According to HSE06, Bi3AsS3 (010) in P2_1/m (4.1 Å film) has a computed direct band gap of 1.495 eV.
At the optB88-vdW level, Cu2PdY3 in P4/mmm shows an average DOS within approximately ±0.4 eV of the Fermi level of 0.753 states/eV per atom.
At the HSE06 level, PtSr2Ba3 (100) in Immm (8.8 Å film) shows a computed electronic band gap of 0.0 eV.
At the HSE06 level, Zn4CuIr3 in I4/mmm shows an average DOS within approximately ±0.4 eV of the Fermi level of 0.275 states/eV per atom.
At the r2SCAN+rVV10 level, SnAlMn4C2 in P-6m2 (remark: not the ground state) shows an average DOS within approximately ±0.4 eV of the Fermi level of 0.489 states/eV per atom, a spin polarization near the Fermi level of -36.21 % and a largest atomic spin magnetic moment of 2.659 Bohr magnetons.
According to EAM (force field), AuCuAg12 in Cmmm has a bulk modulus K of 108 GPa.
At the HSE06 level, NbTiO4 in Pmma shows a computed electronic band gap of 0.0 eV.
According to LDA, Al2BNAsP in Cm (remark: doubtful: it includes the strain energy of another functional's geometry) has an alloy formation enthalpy from the Cm parent compounds Al2BNP2 and Al2BNAs2 of -3.628 meV atom⁻¹.
According to r2SCAN+D3(BJ)-ATM, the neutral Li interstitial in double perovskite InNaRb2F6 (30-atom cell, from the pure elements) (remark: doubtful: it includes the strain energy of another functional's geometry) has an E_form of 0.7 eV.
At the HSE06 level, the (11-20) surface of BaPdInGa in R3m (6.7 Å film) shows a computed electronic band gap of 0.0 eV.
At the PBEsol level, RuWTa4 in P4/mmm shows a cell volume per atom of 17 Å³ per atom.
At the HSE12s level, As incorporated on the Si sublattice in ilmenite-type ZnSiO3 (1 in 8) shows a computed largest spacing between adjacent energy levels near the Fermi level of 3.262 eV, a computed HOMO-LUMO energy gap ΔEHL of 1.263 eV, a total spin magnetic moment of the cell of 1 Bohr magnetons and a largest atomic spin magnetic moment of 0.262 Bohr magnetons.
According to PBEsol, perovskite InBiO3 (100) in Pna2_1 (8.9 Å film) has a surface energy σ of 0.9 J/m2.
According to r2SCAN, IrB3 (11-20) in P6_3/mmc (4.4 Å film) has an average nearest-neighbor distance of 1.789 Å, a film thickness measured between the outermost atomic centers of 2.746 Å and a shortest interatomic distance d_min of 1.614 Å.
According to HSE06, TiNb2C3 (010) in C2/m (9.3 Å film) has an average DOS within approximately ±0.2 eV of the Fermi level of 0.305 states/eV per atom.
According to PET-OMat-S (machine-learned potential), NiZrSi (001) in P4/nmm (6.3 Å film) has a surface energy σ of 1.5 J/m2.
At the PBEsol level, Au incorporated on the Cu sublattice in Cu4RbSe3 in P4/mmm (1 in 16) shows an average DOS within approximately ±0.4 eV of the Fermi level of 0.469 states/eV per atom.
According to HSE06, a neutral native C interstitial in CrTa5C6 in P-1 (36-atom cell) has an average DOS within approximately ±0.4 eV of the Fermi level of 0.218 states/eV per atom, a spin polarization near the Fermi level of -2.26 %, a total spin magnetic moment of the cell of 7.335 Bohr magnetons and a largest atomic spin magnetic moment of 2.588 Bohr magnetons.
According to PBEsol, PdCo5 (10-10) in P-3m1 (13.1 Å film) has a surface energy σ of 2.4 J/m2.
According to AM05, a neutral Au-site vacancy in SnAu2Ti in P4/mmm (32-atom cell) has an average DOS within approximately ±0.4 eV of the Fermi level of 0.742 states/eV per atom.
According to r2SCAN, the (100) surface of In2PAs in Pmn21 (6.3 Å film) has a valence band maximum below the vacuum level of 5.3 eV.
According to PBEsol, a neutral Ga vacancy (site 1 of 3) in Sc2In3Ga3N8 in Cm (32-atom cell) (remark: doubtful: the cell, or its vacuum, may be too small for this result) has a total spin magnetic moment of the cell of 1 Bohr magnetons and a largest atomic spin magnetic moment of 0.224 Bohr magnetons.
At the SCAN+rVV10 level, Co2AlSi in P4/mmm shows an average DOS within approximately ±0.2 eV of the Fermi level of 0.407 states/eV per atom and a mean magnitude of the group velocity on the Fermi surface of 4.094 10⁵ m/s.
At the HSE06 level, AlCrF6 (11-20) in R-3 (7.4 Å film) shows a valence band maximum below the vacuum level of 10.1 eV.